alpha-gallium mononitride, Al–vacancy defect pair (Al_{Ga}–Vac_{Ga}), charge -2, spin 1/2, about C1 symmetry, nucleus: Ga with 4 N at 1.94 to 1.96 Å, 4.74 Å from the atom with the most spin | HSE | C_Q(⁶⁹Ga) 3.07 MHz | quadrupolar asymmetry parameter η_Q 0.72 | N↑ − N↓ in the atom's Voronoi cell 0.003 electrons | spin-up minus spin-down p occupation in the atom's PAW sphere 0.002 electrons | N_d↑ − N_d↓ in the atom's PAW sphere 0.001 electrons
β-gallium sesquioxide, Cr incorporated on the Ga sublattice, charge 0, spin 3/2, on the Ga site with 6 O at a mean 2.00 Å, about Cs symmetry, nucleus: Ga with 6 O at 1.94 to 2.08 Å, 3.08 Å from the atom with the most spin, mean of 2 alike | HSE | C_Q(⁶⁹Ga) 10.7 MHz | quadrupolar asymmetry parameter η_Q 0.22 | N↑ − N↓ in the atom's Voronoi cell 0.003 electrons | site-projected net spin of s character (PAW sphere) 0.002 electrons | spin-up minus spin-down p occupation in the atom's PAW sphere 0.001 electrons
InGaZnO4 (indium gallium zinc oxide) (P2/m), Os incorporated on the Ga sublattice, Ga and Zn ordered in rows, charge +3, spin 1, about Cs symmetry, nucleus: Ga with 4 O at 1.83 to 1.93 Å, 3.28 Å from the atom with the most spin | PBEsol on HSE06 geometries | C_Q(⁶⁹Ga) 17.2 MHz | N↑ − N↓ in the atom's Voronoi cell 0.008 electrons
quartz (silicon(IV) oxide) (P3_221), Ga–N defect pair (Ga_{Si}–N_{O}), charge 0, spin 1, about C1 symmetry, nucleus: Ga with 3 O at 1.76 to 1.77 Å and 1 N at 2.00 Å, part of the defect, 2.0 Å from the atom with the most spin | DD-PBE0 on HSE06 geometries | C_Q(⁶⁹Ga) 54.2 MHz | N↑ − N↓ in the atom's Voronoi cell -0.002 electrons